DFT results

Compound  Symmetry  Method  Volume [Å³/atom]
Bi2In5SbSnTe  P1, triclinic  PBEsol  36.4